Computed values

r2SCAN-D4//ωB97X-D3(BJ) run on dissociative (e,2e) ionization of gas-phase Te(NH2) to Te⁺ and neutral NH2 (remark: not checked against measurements) finished: thermochemical threshold at 0 K = 11.20 eV
r2SCAN+rVV10 run on (010)-oriented β-Ga2O3 with a hydroxylated surface, 5.8 terminal and 5.8 bridge-bonded OH per nm², reaction O-H* + SnI4 → O-SnI3* + HI (first ligand exchange), 1.37 nm² cell finished: Sn-O bond length of the newly formed bond in the product = 1.97 angstrom
r2SCAN+rVV10 run on otherwise H-covered Si(001)-(2×1) with SB steps (nonrebonded), reaction SnH4(g) → SnH3* + H* (dissociative adsorption) at two neighbouring atoms of a step's edge (bare Si and bare Si), 4.73 nm² cell (remark: its electronic state is in doubt) finished: R(Sn-Si) in the transition-state geometry, new bond = 3.81 angstrom, R(H-Si) in the transition-state geometry, new bond = 2.14 angstrom, d(Sn–H) at the TS (bond cleaved) = 1.78 angstrom, lower bound on the magnitude of the imaginary frequency at the transition state = 54 cm^-1
rev-vdW-DF2 run on an adlayer of atomic P on Ni(111), 0.85 nm² cell finished: work function at a coverage of 1.2 per nm² = 5.35 eV, average Bader charge per adsorbate at a coverage of 1.2 nm⁻² = -0.03 e, work function at a coverage of 4.7 per nm² = 5.35 eV, average Bader charge per adsorbate at a coverage of 4.7 nm⁻² = -0.02 e, work function at a coverage of 7.1 per nm² = 5.26 eV, average Bader charge per adsorbate at a coverage of 7.1 nm⁻² = -0.02 e
r2SCAN on r2SCAN+rVV10 geometries run on unsupported 6-cation-layer (010) slab cleaved from ferroelectric o-Hf0.5Zr0.5O2 (Pca21), polar axis c, Hf and Zr in alternate planes, with 2 × (O replaced by NH) on each face per 27 Å² cell (remark: not checked against measurements; sensitive to the arrangement of H) finished: absolute value of the vacuum-level discontinuity across the film = 0.00 eV
transition-state theory on r2SCAN+rVV10 run on amorphous SiO2 with 4.1 OH per nm², reaction O-[C3H9Si]* + MoO2Cl2 → O-MoOCl2(O[C3H9Si])* at a full inhibitor layer of (dimethylamino)trimethylsilane (bound by SiMe3(NMe2) + H* → SiC3H9* + C2H7N; 2.8 per nm²), 1.45 nm² cell, gas at 10 Pa (remark: not checked against measurements; an unconfirmed saddle; one patch of a glass that a learned potential made; the product can fall back, so it assumes a further step that takes 1 s; the slab has a lower form; with estimated vibrations) finished: log₁₀ of the net reaction rate per surface site (s⁻¹) at 250 °C, side reactions ignored = -11.0, log₁₀ of the net reaction rate per surface site (s⁻¹) at 400 °C, side reactions ignored = -11.4, log₁₀ of the net reaction rate per surface site (s⁻¹) at 550 °C, side reactions ignored = -11.8
PBEsol ΔSCF on r2SCAN geometries run on m-ZrO2, Zr-site Pd, charge 0, atom: O with 3 Zr at 2.07 to 2.13 Å, 2.9 Å from the defect (remark: such values missed their lab check) finished: O 1s BE shift referenced to the same crystallographic site in the pristine host = -0.63 eV, O 1s core-level shift with respect to the site-averaged pristine bulk value = -0.40 eV
r2SCAN + Boltzmann transport with a constant relaxation time run on In9Ni13 (No. 12), r2SCAN structure, axes b < c < a (remark: this method missed its lab check on Hall coefficients for a constant mean free path) finished: ordinary RH at 295 K (low-field limit, directional average, negative if electron-like) = -0.662 ×10⁻¹⁰ m³/C
r²SCAN run on a regular Si-Si bond with added H near the interface of SiO2 on Si(001), 0.2 Å into the amorphous SiO2 from interface 2 (remark: one site in one model; the passivant doesn't stay bonded at the defect; the defect moves or rebonds away from this site; not checked against measurements) finished: reaction energy ΔE for passivation with a reservoir of H2 molecules (Fermi level in the middle of the silicon band gap, negative when exothermic) = 0.90 eV
harmonic transition-state theory on rev-vdW-DF2 run on cyclo[C(CH2CH3)CHCH(O)CHCHCH](ads) + O(ads) → cyclo[C(CHCH3)CHCH(O)CHCHCH](ads) + OH(ads) on Mo(111) (remark: this method missed its lab check on barriers) finished: log10 k_fwd (s⁻¹ per site, unit coverages) at 200 °C = 6.1, log10 k_fwd (s⁻¹ per site, unit coverages) at 300 °C = 7.3, log10 k_fwd (s⁻¹ per site, unit coverages) at 400 °C = 8.1, log10 of the reverse rate constant in s⁻¹ at 300 °C, per site at unit coverages = 9.2
r2SCAN+rVV10 run on single zirconium adatom on suspended monolayer SnS2 (1T polytype) without defects, at the transition state for passing through finished: perpendicular distance from the mid-plane of the sheet = 1.15 angstrom, Bader effective charge of Zr, positive for electron loss = 1.89 e, Hirshfeld moment on Zr = 0.00 μ_B, total magnetic moment = 0 μ_B, closest Zr–S distance = 2.43 angstrom, closest Zr–Sn distance = 2.82 angstrom
r²SCAN run on amorphous In-Ga-Zn oxide (In:Ga:Zn = 5:1:6), O atom (neighbours Ga at 1.91 Å (which has 3 O), Zn at 1.96 Å (4 O), Zn at 2.02 Å (4 O), Zn at 2.05 Å (4 O); 2.48 Å from the defect) at an O vacancy (charge 0; the missing O was bonded to 1 In, 1 Ga and 2 Zn; nearest metals Ga at 1.5 Å, In at 2.0 Å, Zn at 2.1 Å, Zn at 2.8 Å and Zn at 2.9 Å) (remark: not checked against measurements; a learned potential made the glass; with the core hole its sign may differ) finished: ΔEB(O 1s, initial state) with respect to the pristine-film O average = 0.52 eV, initial-state O 1s core-level shift (CLS) from the same atom's binding energy in the pristine structure = 0.73 eV